CaB₂C₂ (I4/mcm), interstitial carbon; r²SCAN with HSE06 band edges; zero phonon line (hole capture at charge -1) 0.80 eV; relaxation energy (hole capture at charge -1) 0.15 eV; mean phonon energy (hole capture at charge -1) 84 meV; lower bound on the Huang Rhys factor (hole capture at charge -1) 1.8; classical barrier to nonradiative capture (hole capture at charge -1) 0.69 eV; emission peak if radiative (hole capture at charge -1) 0.65 eV
barium gold tin sulfide BaAu₂SnS₄ (C222₁), hydrogen in an interstitial position; r²SCAN+rVV10 with HSE06 band edges; zero phonon line (hole capture at charge 0) 0.80 eV; relaxation energy (hole capture at charge 0) 0.38 eV; emission peak if radiative (hole capture at charge 0) 0.42 eV; emission width at 300 K (hole capture at charge 0) 0.41 eV